{"formula": "α-cristobalite SiO2(101) surface with 4.9 single silanol groups per nm²", "case": "band of the rock of CH3 bonded to N (the lower in wavenumber of 2 such; 4 modes per cell) at the reacting site after the step O-H* + Hf(NEtMe)4 → O-Hf(NEtMe)3* + HNEtMe, computational cell 1.6 nm² in area", "xc": "rev-vdW-DF2", "remark": "such values missed their lab check in r2SCAN+rVV10; the product may have lower forms", "harmonic band position averaged over modes with intensities as weights [1/cm]": 1089}
{"formula": "dissociation of adsorbed cyclo[C(CHCH3)CHCH(O)CHCH] into cyclo[C(CCH3)CHCH(O)CHCH]* and H* on Ru(10-11)", "xc": "rev-vdW-DF2", "remark": "this method missed its lab check", "forward barrier Ea,fwd, referenced to the adsorbed reactant [eV]": 0.40}
{"formula": "InGaZnO4 (amorphous, low density, 5.53 g/cm³)", "case": "Ga atom (bonded to 4 O; 3.01 Å from the defect) at an O vacancy holding one H (charge -1; as H on metal; the missing O was bonded to 4 In; nearest metals In at 1.9 Å, In at 2.0 Å, In at 2.5 Å, In at 2.7 Å and Ga at 3.6 Å)", "xc": "HSE06 on r²SCAN geometries", "remark": "such values missed their lab check; a learned potential made the glass; metals trap two of the electrons, and in HSE06 such forms are almost never as stable as charge +1; includes a lasting rearrangement of the glass", "NQCC C_Q for Ga-71 [MHz]": 12.1}
{"formula": "C at the Σ13 (431)[-111] symmetric tilt grain boundary in bcc Mo", "case": "one solute atom per 1.01 nm²", "xc": "RPBE", "remark": "only its sign in r2SCAN was checked against measurements", "Rice-Wang ΔW_sep per solute, most favorable free-surface site on either side of the fracture (< 0 embrittling) [eV]": 0.12}
{"formula": "entrance-channel complex of the gas-phase Ta(CH3)3Cl2 + Si2H6 → TaH(CH3)3Cl + SiH3SiH2Cl exchange reaction", "case": "calculated as a singlet", "xc": "PBE0-D3(BJ)//ωB97X-D3(BJ)", "remark": "not checked against measurements", "ΔH(298 K) relative to separated reactants [kJ mol⁻¹]": -9.3}
{"formula": "amorphous Ga2O3", "case": "Ga atom (bonded to 4 O; 3.96 Å from the defect) at an O vacancy (charge +2; the missing O was bonded to 3 Ga; nearest metals Ga at 1.9 Å, Ga at 2.0 Å, Ga at 2.1 Å, Ga at 2.7 Å and Ga at 2.9 Å)", "xc": "r²SCAN", "remark": "such values missed their lab check; a learned potential made the glass", "NQCC C_Q for Ga-71 [MHz]": -20.0, "η (EFG)": 0.51}
{"formula": "baddeleyite-type hafnium(IV) oxide", "case": "oxygen–hafnium divacancy, charge -2, on the O site with 3 Hf at 2.04 to 2.14 Å, atom: O with 2 Hf at 1.93 to 2.00 Å, 2.1 Å from the defect", "xc": "r²SCAN", "ground-state q_Bader(O) [e]": -1.21, "change in O Bader charge relative to the perfect crystal [e]": 0.08}
{"formula": "amorphous In-Ga-Zn-O (In:Ga:Zn = 1:3:2)", "case": "nearest metal to an H on metal at an O vacancy holding one H (charge +1)", "xc": "LAK ΔSCF on r²SCAN geometries", "remark": "not checked against measurements; a learned potential made the glass; without the cell's charged background, about 0.2 eV higher per unit of positive charge", "Ga 2p XPS binding-energy shift from the element's average in the defect-free film (mean over 14 Ga-occupied sites) [eV]": 0.32, "minimum Ga 2p core-level binding-energy shift over 14 Ga sites (relative to the Ga mean in the defect-free film) [eV]": -0.04, "Ga 2p binding energy minus its mean over Ga atoms in the defect-free film, highest of 14 sites where the atom in question is Ga [eV]": 0.80, "average Ga 2p BE shift for the 10 sites with 3 O and 1 H nearest neighbors (vs. the Ga mean in the defect-free film) [eV]": 0.31, "average Ga 2p BE shift for the 4 sites with 4 O and 1 H nearest neighbors (vs. the Ga mean in the defect-free film) [eV]": 0.36}
{"formula": "the reaction star-C4* → CCC* + C* on Ir(211)", "case": "star-C4: three bare carbon atoms around a fourth", "xc": "RPBE//rev-vdW-DF2", "remark": "not checked against measurements; the surface itself rearranges", "reaction energy with each species adsorbed separately [eV]": -0.77}
{"formula": "the gas-phase ion-pair formation e⁻ + Fe(CO)4(NH3) → Fe(CO)4⁻ + NH3⁺ + e⁻", "xc": "r²SCAN-D4//ωB97X-D3(BJ)", "remark": "not checked against measurements; the double hybrid and the other functionals disagree", "thermodynamic threshold (T = 0 K) [eV]": 8.49}
{"formula": "atomic N adsorbed on β-Si3N4(0001) with 6.0 F and 6.0 NH per nm²", "case": "adsorbate density 0.67 nm^-2", "xc": "r²SCAN+rVV10", "remark": "a bond of the surface opens", "adsorbate charge state from Bader charge analysis (net charge, electron gain negative) [e]": -0.92, "adsorption-induced vacuum level shift [eV]": 0.25, "absolute Hirshfeld spin moment of the adsorbate [μ_B]": 0.55}
{"formula": "zinc blende Al0.75Sc0.25N with Lu on 8.33% of the cation sites", "case": "stress-free, one quasi-random Al32Sc12Lu4N48 cell", "xc": "r²SCAN", "remark": "not checked against measurements", "a lattice parameter [Å]": 4.556}